Formula & Symmetry & System & Functional & Remark & Result \\
\hline
Co1 Ir2 Rh9 & P4/mmm & neutral interstitial B atom (B$_{\mathrm{i}}$), supercell size: 48 atoms & PBEsol & not the ground state & density of states within about 0.4 eV of the Fermi energy 1.275 states/eV per atom; DOS spin polarization near E$_F$ 0.02 %; largest on-site spin moment 1.602 μ_B \\
Ag4 Al6 Ca1 & P$\bar{6}$m2 & Cd at the Ag position (CdAg) (9-fold site), 1 out of 12 & HSE03 & - & density of states within about 0.4 eV of the Fermi energy 0.266 states/eV per atom \\
Au5 Fe1 Pd6 & Cmmm & - & r2SCAN & - & density of states within about 0.4 eV of the Fermi energy 0.565 states/eV per atom; DOS spin polarization near E$_F$ -27.49 %; polycrystalline shear modulus in the Voigt-Reuss-Hill approximation 38.52 GPa; Hill Young's modulus E$_H$ 107.4 GPa; largest on-site spin moment 3.654 μ_B; Poisson's ratio (Hill) 0.394 \\
Mo4 Re1 S5 Se5 & P1 & As at the Se position (AsSe) (site 4 of 5), 1 out of 10 & LDA & doubtful: the cells may differ in a second way, such as a distortion that only some of them made, so their differences needn't come from the stated change & density of states within about 0.4 eV of the Fermi energy 0.172 states/eV per atom; total magnetization of the cell 0.002 μ_B; largest on-site spin moment 0.001 μ_B \\
Mg3 Pt12 Sc1 & P4/mmm & - & HLE17 & - & density of states within about 0.4 eV of the Fermi energy 0.759 states/eV per atom \\
Ca5Ge3 & I4/mcm & - & r2SCAN+SOC & - & density of states within about 0.4 eV of the Fermi energy 0.465 states/eV per atom \\
Ca2 Ge3 In1 Ir4 & P$\bar{4}$m2 & As at the Ge position (AsGe) (4-fold site), 6.67% As-doped & HSE06 & - & density of states within about 0.4 eV of the Fermi energy 0.303 states/eV per atom \\
Ti6Ir7Al16 & Fm-3m & Mn substituting for Ir (site 1 of 2), 1 in 7 & HISS & - & density of states within about 0.4 eV of the Fermi energy 0.224 states/eV per atom; DOS spin polarization near E$_F$ -27.85 %; total magnetization of the cell 4.698 μ_B; largest on-site spin moment 4.235 μ_B \\
211 MAX phase Nb$_2$AlC & - & Ge at the Nb position (GeNb), 1 out of 16 & r2SCAN+D3(BJ)+SOC & - & density of states within about 0.4 eV of the Fermi energy 0.365 states/eV per atom \\
ScAg5 & P4/mmm & - & r2SCAN-L & - & density of states within about 0.4 eV of the Fermi energy 0.447 states/eV per atom \\
Pt1 S1 Te3 Ti1 & P3m1 & - & LDA & - & density of states within about 0.4 eV of the Fermi energy 0.680 states/eV per atom; DOS spin polarization near E$_F$ 6.62 %; largest on-site spin moment 0.115 μ_B \\
Fe1 N2 & Pnnm & - & r2SCAN & - & density of states within about 0.4 eV of the Fermi energy 0.751 states/eV per atom \\